{"compound": "monoclinic Bi2 Mg1", "space_group": "C2/m", "method": "rVV10", "remark": "doubtful: it includes the strain energy of another functional's geometry", "E_f [eV/atom]": 0.01}
{"compound": "rhombohedral C1 Hf4 N4 Nb1", "space_group": "R3m", "system": "neutral Hf vacancy (site 1 of 4), 30-atom cell", "method": "PBEsol", "remark": "doubtful: it relaxed to a cell whose proportions differ from the given one's by over 8%", "DOS within ~0.4 eV of E_F [states/eV per atom]": 0.247}
{"compound": "Ag2Zn2Sn", "space_group": "P4/mbm", "system": "(101) surface, 10.7 Å film", "method": "HSE12s", "remark": "doubtful: it includes the strain energy of another functional's geometry", "surface energy γ [J m-2]": 0.52}
{"compound": "tetragonal Ce1 Cu1 O1 Te1", "space_group": "P4/nmm", "method": "r²SCAN", "DOS within ~0.2 eV of E_F [states/eV per atom]": 0.541, "electron spin polarization in an energy window around E_F [%]": 99.95, "largest atomic spin magnetic moment [Bohr magnetons]": 0.940}